{"formula": "orthorhombic InNHCl", "sg": "#31", "xc": "HSE06+D3", "calculated electronic band gap [eV]": 3.13}
{"formula": "rhombohedral SnInScZnO₆", "sg": "#146", "xc": "G0W0 with spin-orbit coupling", "calculated electronic band gap [eV]": 4.38}
{"formula": "wulfenite (MoPbO₄)", "sg": "#88", "xc": "r²SCAN+rVV10", "calculated electronic band gap [eV]": 2.88}
{"formula": "trigonal CuNa₂N", "sg": "#164", "xc": "r²SCAN", "calculated electronic band gap [eV]": 0.16}
{"formula": "thortveitite-type Sc₂Ge₂O₇", "xc": "HSE06", "calculated electronic band gap [eV]": 6.33}
{"formula": "trigonal TiHgTeO₆", "sg": "#149", "xc": "HSE06", "calculated electronic band gap [eV]": 2.74}
{"formula": "Al2TeO6", "sg": "P42/mnm", "xc": "G0W0 with spin-orbit coupling", "calculated electronic band gap [eV]": 5.31}
{"formula": "monoclinic TaMg₂La₂Sr₂SbO₁₂", "sg": "#4", "xc": "DD-RSH-CAM with spin-orbit coupling", "calculated electronic band gap [eV]": 7.38}
{"formula": "ZnCoS2", "sg": "I-42d", "xc": "HSE06", "calculated electronic band gap [eV]": 3.22}
{"formula": "Na2B7C2N4H3", "sg": "Pm", "xc": "HSE06", "calculated electronic band gap [eV]": 2.67}
{"formula": "orthorhombic BaSiS₃", "sg": "#62", "xc": "HSE06", "calculated electronic band gap [eV]": 3.29}
{"formula": "orthorhombic Mo₃Ta₂Zn₂N₈", "sg": "#63", "xc": "r²SCAN", "calculated electronic band gap [eV]": 0.25}
{"formula": "triclinic In₁₄HgGe₆S₂₈", "sg": "#1", "xc": "r²SCANh", "calculated electronic band gap [eV]": 1.77}
{"formula": "monoclinic Au₃Mg₄Na₃Sb₂O₁₂", "sg": "#12", "xc": "HSE06", "calculated electronic band gap [eV]": 1.88}
{"formula": "hexagonal AgRb₅P₂", "sg": "#194", "xc": "HSE06", "calculated electronic band gap [eV]": 0.87}
{"formula": "orthorhombic TiCs₂As₂", "sg": "#72", "xc": "r²SCAN+rVV10", "calculated electronic band gap [eV]": 0.52}